First-principles data

| Compound | Space group | Case | Functional | Remark | Result |
|---|---|---|---|---|---|
| clean Cu(111) | - | reaction EtOH → OEt* + H* (by O-H scission; EtOH = ethanol), 0.88 nm² cell | optB88-vdW//r2SCAN+rVV10 | r2SCAN+rVV10 missed its lab check on barriers | energy barrier with respect to the adsorbed state 1.22 eV; ETS relative to the separated reactants 0.69 eV |
| amorphous InGaZnO4 with 6.9 OH per nm² | - | HfCl4 adsorbed on a full inhibitor layer of aniline (bound by aniline + OH* → C6H6N* + H2O; 4.3 per nm²), 1.16 nm² cell | transition-state theory on rev-vdW-DF2//r2SCAN+rVV10 | not checked against measurements; one patch of a glass that a learned potential made; the slab has a lower form; with estimated vibrations | log10 of the rate constant for non-dissociative desorption in s⁻¹ at 150 °C 12.6 |
| amorphous In-Ga-Zn oxide (In:Ga:Zn = 1:3:6) | - | Ga atom (neighbours O at 1.78, 1.80 and 1.86 Å; nearest metal Zn at 2.88 Å; 1.83 Å from the defect) at an O vacancy (charge +1; the missing O was bonded to 1 Ga and 3 Zn; nearest metals Ga at 1.8 Å, Zn at 1.9 Å, Zn at 2.1 Å, Zn at 2.6 Å and Ga at 3.1 Å) | LAK on r2SCAN geometries | not checked against measurements; a learned potential made the glass; the isotropic part lacks core polarization; this form is never the stable one in HSE06 | A_iso(⁶⁹Ga) 542 MHz; gallium-69 principal hyperfine value of least magnitude 494 MHz; intermediate-magnitude ⁶⁹Ga A-tensor principal component 502 MHz; principal ⁶⁹Ga HFCC (largest in magnitude) 631 MHz |
| HfSiO4 | I41/amd | Al on Si's site, net spin 2 μB at charge +1 and 1 μB at charge 0 | HISS | the same atoms are lower as another defect; from an extrapolated curve; such barriers missed their lab check, and real ones can be far lower | classical thermal barrier for hole capture from the 1D configuration-coordinate model, starting charge state 0 0.07 eV; Marcus barrier for hole capture in charge state 0 0.07 eV |
| atomic N adsorbed on TiN(111), with a full layer of NH in the places of the next N | - | coverage 1.08 per nm² | r2SCAN+rVV10 | an idealized termination; a bond of the surface opens | total Bader charge summed over the adsorbate atoms, net of nuclear charge -0.99 e; adsorption-induced work function change 0.49 eV; adsorbate magnetic moment, Hirshfeld spin analysis, magnitude 0.00 μB |
| GeO₂ glass | - | reaction Ge-O + H2 → Ge-H + H-O of one molecule with one Ge-O bond, at one 1.77 Å bond picked for a low transition state and for a low product, with the attacked Ge bonded to 4 O, and the leaving O to 2 Ge at an angle of 114° to the bond, at the transition state | r2SCAN+rVV10 | a learned potential made the glass; reducing the cations instead may be far more favourable | QTAIM charge of the attacked Ge center 2.42 e; Bader charge of the leaving oxygen -1.18 e; Bader charge q of the attacking H from the incoming molecule -0.30 e; partial charge (Bader) on the transferred H 0.39 e |
| gas-phase reaction MoCl5 + Si(CH3)(OSiH3)3 → Mo(CH3)Cl4 + SiCl(OSiH3)3 | - | second reactant: a molecular model of a methyl; surface modeled: a low-k organosilicate | ωB97M-V//ωB97X-D3(BJ) | not checked against measurements | enthalpy barrier at 298 K with respect to the free reactants on the doublet potential energy surface 133.9 kJ/mol |
| amorphous In-Ga oxide (In:Ga = 2:1) | - | Ga atom (bonded to 4 O at 1.81 to 1.89 Å), defect-free, quenched sample 2 | r²SCAN | such values missed their lab check; a learned potential made the glass | C_Q(⁷¹Ga) -16.2 MHz; ηQ 0.87 |